Computed values

crystal & case & functional & remark & result \\
\hline
the reaction NH3* → NH2* + H* on Ir(211) precovered with 14.6 F per nm² & 1.09 nm² cell & harmonic transition-state theory on r2SCAN+rVV10//rev-vdW-DF2 & the same calculation in rev-vdW-DF2 missed its lab check on clean surfaces' barriers; the layer has a lower arrangement that the search missed; the barrier may be too high, as the path starts above the reactants' lowest state; the surface itself rearranges; the layer rearranges into a higher form than its reference, and a lower one may exist & log10 of the rate constant of the forward reaction in s⁻¹ at 200 °C -14.3; log10 of the rate constant of the forward reaction in s⁻¹ at 300 °C -9.6; log10 of the rate constant of the forward reaction in s⁻¹ at 400 °C -6.2; log10 of the unblocked reaction probability per gas-surface encounter at 300 °C (no blocking by the layer) -4.0 \\
reaction RhCp(CO)2* + H* → Rh(CO)2* + CpH* on Rh(211) precovered with 11.2 H per nm² & periodic surface cell of 1.78 square nanometres & harmonic transition-state theory on rev-vdW-DF2 & this method missed its lab check on clean surfaces' barriers; an adsorbate's ring lies on the surface, and has nearly left its metal; the barrier may be too low, as DFT didn't follow the whole path; DFT didn't follow the whole path; may be too fast, as any rise to the separated fragments isn't counted & common logarithm of the rate constant of the forward reaction in s⁻¹ per site, at 200 °C and unit coverages 4.9; common logarithm of the rate constant of the forward reaction in s⁻¹ per site, at 300 °C and unit coverages 6.3; common logarithm of the rate constant of the forward reaction in s⁻¹ per site, at 400 °C and unit coverages 7.4 \\
dissociation of adsorbed CH3OH into adsorbed CH3O and H on O-precovered Ru(0001) (11.8 O atoms per nm²) & periodic surface cell of 1.02 square nanometres & harmonic transition-state theory on RPBE//rev-vdW-DF2 & - & log10 of the rate constant of the forward reaction in s⁻¹ at 200 °C 0.1; log10 of the rate constant of the forward reaction in s⁻¹ at 300 °C 2.3; log10 of the rate constant of the forward reaction in s⁻¹ at 400 °C 3.9; base-10 logarithm of the per-site reverse rate constant in s⁻¹ at 300 °C and unit coverages 7.0; log10 of the unblocked reaction probability per gas-surface encounter at 300 °C (no blocking by the layer) -15.0 \\
bond cleavage in CH3CH2OH* yielding CH3CH2O* and H* on the (110) facet of Mo after preadsorption of 2.3 C5H4Et per nm² & periodic surface cell of 1.75 square nanometres & harmonic transition-state theory on optB88-vdW//rev-vdW-DF2 & the same calculation in rev-vdW-DF2 missed its lab check on clean surfaces' barriers & log10 of the rate constant of the forward reaction in s⁻¹ at 200 °C 11.9; log10 of the rate constant of the forward reaction in s⁻¹ at 300 °C 11.8; log10 of the rate constant of the forward reaction in s⁻¹ at 400 °C 11.8; base-10 logarithm of the per-site reverse rate constant in s⁻¹ at 300 °C and unit coverages -3.5 \\
the reaction Al(C2H5)(EtCp)* → Al(C2H5)* + (EtCp)* on Al/Ru-terminated RuAl(110) & - & harmonic transition-state theory on RPBE//rev-vdW-DF2 & an adsorbate's ring lies on the surface, and has nearly left its metal & log10 of the rate constant of the forward reaction in s⁻¹ at 200 °C 11.1; log10 of the rate constant of the forward reaction in s⁻¹ at 300 °C 11.5; log10 of the rate constant of the forward reaction in s⁻¹ at 400 °C 11.8 \\